{"compound": "Ta5W6Mo", "space_group": "Immm", "system": "(001) surface, 6.8 Å film", "method": "r2SCAN meta-GGA", "D(E) averaged from about 0.2 eV below to about 0.2 eV above EF [states/eV per atom]": 0.929}
{"compound": "TaRh2", "space_group": "Cmcm", "system": "(001) surface, 3.9 Å film", "method": "r²SCAN+SOC", "D(E) averaged from about 0.2 eV below to about 0.2 eV above EF [states/eV per atom]": 0.942}
{"compound": "Rh3In4", "space_group": "R-3m", "method": "LDA (VWN)", "D(E) averaged from about 0.2 eV below to about 0.2 eV above EF [states/eV per atom]": 0.511}
{"compound": "WRh5(10-10) surface", "space_group": "P-62m", "system": "16.3 Å thick", "method": "GGA-PBEsol", "D(E) averaged from about 0.2 eV below to about 0.2 eV above EF [states/eV per atom]": 1.243}
{"compound": "Ni6SnTe2", "space_group": "I4mm", "system": "(100) surface, 7.5 Å film", "method": "mBEEF", "D(E) averaged from about 0.2 eV below to about 0.2 eV above EF [states/eV per atom]": 0.776}
{"compound": "LaYSeS", "space_group": "R3m", "system": "(11-20) surface, 12.1 Å film", "method": "HSE06 hybrid DFT", "D(E) averaged from about 0.2 eV below to about 0.2 eV above EF [states/eV per atom]": 0.346}
{"compound": "Nb2PdSi2(100) surface", "space_group": "P4/mbm", "system": "19.1 Å thick", "method": "WC", "D(E) averaged from about 0.2 eV below to about 0.2 eV above EF [states/eV per atom]": 0.703}
{"compound": "WPt5(10-10) surface", "space_group": "R32", "system": "8.3 Å thick", "method": "HSE06 hybrid DFT", "D(E) averaged from about 0.2 eV below to about 0.2 eV above EF [states/eV per atom]": 0.523}
{"compound": "Ba2Rh", "space_group": "P-3m1", "method": "r2SCAN meta-GGA", "D(E) averaged from about 0.2 eV below to about 0.2 eV above EF [states/eV per atom]": 0.679, "average electron speed at the Fermi level [10⁵ m/s]": 4.358}
{"compound": "Ru4RhAl5", "system": "film, in (110) orientation,, t_film ≈ 9 Å, surface ∥ parent {310}_cubic", "method": "rev-vdW-DF2", "D(E) averaged from about 0.2 eV below to about 0.2 eV above EF [states/eV per atom]": 0.859}
{"compound": "TiNi4", "space_group": "I4/m", "method": "r²SCAN+rVV10", "D(E) averaged from about 0.2 eV below to about 0.2 eV above EF [states/eV per atom]": 1.231}
{"compound": "ZrTi6Sb6(10-11) surface", "space_group": "P6/mmm", "system": "8.6 Å thick", "method": "r2SCAN meta-GGA", "D(E) averaged from about 0.2 eV below to about 0.2 eV above EF [states/eV per atom]": 0.804}